Crystal, Symmetry, System, Theory, Remark, Result
La2Ti2Si2O11, "P21/c, monoclinic", -, DFT (r2SCAN), -, volume per atom 12.6 Å³/atom
CsZn2AlTe4, "Ima2, orthorhombic", (1 0 0) surface, "HSE06, as a correction to r2SCAN+rVV10", -, "ionisation energy calculated with HSE06 3.95 eV; E_vac − E_CBM (HSE06, most stable face) 1.04 eV"
CsSc13Hf2Se12S12, "P2/m, monoclinic", -, r2SCAN+rVV10, -, ΔHf -1.98 eV atom⁻¹
Ca15Eu(O2)16, Cm, -, DFT (r2SCAN), the magnetic order is undecided, maximum on-site magnetic moment 6.66 Bohr magnetons; μ0M 0.14 T; ferromagnetic stabilization energy relative to the lowest competing magnetic order 0.0 meV per magnetic atom
YHfN2, R-3m, (10-17) surface, DFT (r2SCAN), -, surface energy σ 1.83 J/m²
CsTa2Se4, P-6m2, -, DFT (r2SCAN), -, G 24 GPa; Young's modulus of elasticity 62 GPa
NbReO6, "P-421m, tetragonal", -, r2SCAN+rVV10, -, volume per atom 12.1 Å³/atom
Cu2Ta4O11, "C2/c, monoclinic", -, a fit to the RPA's screening (on r2SCAN's bands), -, range-separation parameter of the model dielectric function 1.36 Å⁻¹
GeNb2Mo2S8, "P21/c, monoclinic", -, hybrid DFT (HSE06), -, theoretical direct gap Eg^dir 1.33 eV; theoretical Eg (with SOC) 1.29 eV
Y5Ag2, C2/c, (201) surface, DFT (r2SCAN), -, surface energy σ 1.13 J/m²
LiBaAlAs2, "Fddd, orthorhombic", -, DFT (r2SCAN), -, energy above the convex hull of competing phases -62 meV/atom
RhIr3P2, I41md, (001) surface, DFT (r2SCAN), -, surface energy σ 1.99 J/m²
ScTiCo2Si2, "P21/m, monoclinic", (1 0 1) surface, RPBE, "on (101), next to Co, Si and Ti", RPBE dissociative adsorption energy of N2 (adjacent fragments) -0.57 eV
Mo7Se8, "P-1, triclinic", -, DFT (r2SCAN), -, volume per atom 21.1 Å³/atom
Al3MoO6, "R32, rhombohedral", (0001) surface, r2SCAN+U, -, surface energy σ 1.59 J/m²
L12 LaPb3, "Pm-3m, cubic", (1 1 0) surface, DFT (r2SCAN), -, surface energy σ 0.59 J/m²